{"formula": "a-InGaZnO4 at a low density of 4.75 g/cm³", "case": "In atom (bonded to 5 O at 2.08 to 2.31 Å), defect-free, quenched sample 1", "xc": "r²SCAN", "remark": "such values missed their lab check, which had only other elements; a learned potential made the glass", "quadrupole coupling C_Q of ¹¹⁵In [MHz]": -182, "field-gradient asymmetry η": 0.13}